Formula & System & Theory & Remark & Result \\
\hline
amorphous InGaZnO4 of low density (5.53 g/cm³) & O atom (of a hydroxyl; neighbours In at 2.18 Å (which has 6 O), In at 2.25 Å (6 O); H at 0.967 Å; 0.97 Å from the defect) at interstitial H (charge +1; as a hydroxyl; nearest metals In at 2.7 Å, In at 2.8 Å, In at 3.0 Å, Ga at 3.2 Å and Ga at 3.3 Å), 1 eV broadening, energy scale calibrated to ZnO's measured peak & r2SCAN with a full core hole & such values missed their lab check; a learned potential made the glass; includes a lasting rearrangement of the glass & O K-edge absorption onset at a cross section of 0.25 Mb 532.73 eV; O K-edge absorption centroid position in the 528–548 eV window 539.07 eV; O K-edge NEXAFS peak position (1st of 2) 535.0 eV; energy position of oxygen K-edge XANES peak 2 of 2 538.8 eV \\
amorphous ternary oxide containing gallium and zinc in a mole ratio of 1 to 1 & O atom (neighbours Ga at 1.93 Å (which has 5 O), Ga at 1.95 Å (4 O), Zn at 2.01 Å (4 O), Zn at 2.22 Å (4 O); 2.64 Å from the defect) at an O vacancy (charge 0; the missing O was bonded to 1 Ga and 3 Zn; nearest metals Zn at 1.4 Å, Zn at 1.8 Å, Zn at 2.1 Å, Ga at 2.2 Å and Ga at 3.5 Å), broadening = 1 eV, energy calibrated to expt. ZnO peak & r2SCAN with half a core hole & such values missed their lab check; a learned potential made the glass & O K-edge absorption onset at a cross section of 0.25 Mb 531.94 eV; O K-edge absorption centroid position in the 528–548 eV window 539.27 eV; O K-edge NEXAFS peak position (1st of 3) 534.3 eV; energy position of oxygen K-edge XANES peak 2 of 3 539.6 eV; E$_{peak}$ (O K-edge absorption, peak 3 of 3) 542.4 eV \\